First-principles data

Al4N2PAs in P-42m was studied in LDA, where its calculated band gap equals 0.00 eV.